First-principles data

| compound | space group | method | result | experiment |
|---|---|---|---|---|
| SrRu2Ga3 | P6/mmm | r²SCAN | volumetric mass density 7.551 g cm⁻³; mean nearest-neighbor separation 2.674 Å; cell length a 5.700 Å; c-axis lattice parameter 3.899 Å; average of the 18 shortest interatomic distances from the Sr site 3.399 Å | - |
| Ag2HgSnS4 | I-42m | r²SCAN | volumetric mass density 5.568 g cm⁻³; mean nearest-neighbor separation 2.475 Å; cell length a 5.756 Å; c-axis lattice parameter 11.94 Å; mean Ag–neighbor distance (4 nearest neighbors) 2.545 Å | Ag2HgSnS4 (orthorhombic): density = 5.774 g/cm³ (calculated from lattice parameters, X-ray) |
| W2Al | I4/mcm | r²SCAN | volumetric mass density 14.31 g cm⁻³; mean nearest-neighbor separation 2.569 Å; cell length a 6.065 Å; c-axis lattice parameter 4.982 Å; average of the 5 shortest interatomic distances from the W site 2.621 Å | - |
| Mn3CoB2 | Fmm2 | r²SCAN | volumetric mass density 7.368 g cm⁻³; mean nearest-neighbor separation 2.157 Å; cell length a 4.249 Å; cell parameter along the b axis 7.185 Å; c-axis lattice parameter 7.246 Å; mean Mn–neighbor distance (15 nearest neighbors) 2.510 Å | - |
| LiNbRhTl | F-43m | r²SCAN | volumetric mass density 10.52 g cm⁻³; mean nearest-neighbor separation 2.753 Å; cell length a 6.358 Å; average of the 8 shortest interatomic distances from the Tl site 2.753 Å | - |
| CuTl3P2Te2 | P-4m2 | r²SCAN | volumetric mass density 6.976 g cm⁻³; mean nearest-neighbor separation 2.610 Å; cell length a 4.372 Å; c-axis lattice parameter 12.38 Å; average of the 4 shortest interatomic distances from the Tl site 2.721 Å | - |
| Ca2MgTe3 | P-3m1 | r²SCAN | volumetric mass density 4.443 g cm⁻³; mean nearest-neighbor separation 3.092 Å; cell length a 4.406 Å; c-axis lattice parameter 10.83 Å; average of the 6 shortest interatomic distances from the Te site 3.121 Å | - |
| TiGaAs | P4/nmm | r²SCAN | volumetric mass density 6.357 g cm⁻³; mean nearest-neighbor separation 2.592 Å; cell length a 3.612 Å; c-axis lattice parameter 7.710 Å; average of the 9 shortest interatomic distances from the Ti site 2.733 Å | - |
| ScAuPtZn | F-43m | r²SCAN | volumetric mass density 12.55 g cm⁻³; mean nearest-neighbor separation 2.784 Å; cell length a 6.430 Å; average of the 8 shortest interatomic distances from the Au site 2.784 Å | - |
| In2Ga2PSbN2 | Pm | r²SCAN | volumetric mass density 5.926 g cm⁻³; mean nearest-neighbor separation 2.188 Å; cell length a 5.296 Å; cell parameter along the b axis 3.763 Å; c-axis lattice parameter 7.731 Å; β (conventional cell) 90.53 ° | - |
| Nb2VCuAu | I4mm | r²SCAN | volumetric mass density 10.54 g cm⁻³; mean nearest-neighbor separation 2.705 Å; mean Au–neighbor distance (14 nearest neighbors) 2.930 Å; mean Cu–neighbor distance (14 nearest neighbors) 2.898 Å | - |
| Li2ScO2F | P-3m1 | r²SCAN | volumetric mass density 3.166 g cm⁻³; mean nearest-neighbor separation 2.091 Å; cell length a 3.061 Å; c-axis lattice parameter 7.100 Å; average of the 6 shortest interatomic distances from the Sc site 2.104 Å | - |
| RhCd2 | P4/mmm | r²SCAN | volumetric mass density 8.763 g cm⁻³; mean nearest-neighbor separation 2.724 Å; cell length a 4.527 Å; c-axis lattice parameter 3.031 Å; mean Cd–neighbor distance (4 nearest neighbors) 2.724 Å | - |
| In3P2N | I-4m2 | r²SCAN | volumetric mass density 5.307 g cm⁻³; mean nearest-neighbor separation 2.388 Å; cell length a 3.980 Å; c-axis lattice parameter 16.61 Å; average of the 4 shortest interatomic distances from the N site 2.261 Å | - |
| In2AlNAs2 | P3m1 | r²SCAN | volumetric mass density 5.332 g cm⁻³; mean nearest-neighbor separation 2.270 Å; cell length a 3.950 Å; c-axis lattice parameter 9.690 Å; average of the 4 shortest interatomic distances from the As site 2.525 Å | - |
| TaCuGe | P4/nmm | r²SCAN | volumetric mass density 12.04 g cm⁻³; mean nearest-neighbor separation 2.501 Å; cell length a 3.592 Å; c-axis lattice parameter 6.777 Å; average of the 9 shortest interatomic distances from the Ta site 2.852 Å | - |
| Cd2Mg2STeSe2 | Amm2 | r²SCAN | volumetric mass density 4.345 g cm⁻³; mean nearest-neighbor separation 2.572 Å; cell length a 4.304 Å; cell parameter along the b axis 8.633 Å; c-axis lattice parameter 12.16 Å; mean Se–neighbor distance (4 nearest neighbors) 2.628 Å | - |
| RbSr2TaO5 | Immm | r²SCAN | volumetric mass density 5.957 g cm⁻³; mean nearest-neighbor separation 2.226 Å; cell length a 4.022 Å; cell parameter along the b axis 6.295 Å; c-axis lattice parameter 11.49 Å; average of the 7 shortest interatomic distances from the Sr site 2.591 Å | - |
| Zr2AuAg | Pmmm | GGA-PBEsol | volumetric mass density 10.69 g cm⁻³; mean nearest-neighbor separation 2.949 Å; cell length a 3.051 Å; cell parameter along the b axis 4.169 Å; c-axis lattice parameter 5.952 Å; average of the 12 shortest interatomic distances from the Ag site 3.000 Å | - |
| Mg2BeBN3 | P63/mmc | r²SCAN | volumetric mass density 2.435 g cm⁻³; mean nearest-neighbor separation 1.677 Å; cell length a 3.228 Å; c-axis lattice parameter 16.70 Å; average of the 3 shortest interatomic distances from the Be site 1.863 Å | - |
| KSrTlCl6 | P312 | r²SCAN | volumetric mass density 3.045 g cm⁻³; mean nearest-neighbor separation 2.710 Å; cell length a 7.187 Å; c-axis lattice parameter 6.629 Å; average of the 6 shortest interatomic distances from the K site 3.170 Å | - |
| Y2Mn2FeCoGe4 | C222 | r²SCAN | volumetric mass density 6.723 g cm⁻³; mean nearest-neighbor separation 2.584 Å; cell length a 5.616 Å; cell parameter along the b axis 10.87 Å; c-axis lattice parameter 5.610 Å; mean Fe–neighbor distance (4 nearest neighbors) 2.483 Å | - |
| K2AgSb | Cmcm | r²SCAN | volumetric mass density 3.731 g cm⁻³; mean nearest-neighbor separation 3.141 Å; cell length a 10.49 Å; cell parameter along the b axis 8.337 Å; c-axis lattice parameter 6.267 Å; mean K–neighbor distance (15 nearest neighbors) 3.903 Å | - |
| TiMnPt2 | I4/mmm | r²SCAN | volumetric mass density 13.68 g cm⁻³; mean nearest-neighbor separation 2.741 Å; mean Mn–neighbor distance (12 nearest neighbors) 2.767 Å | - |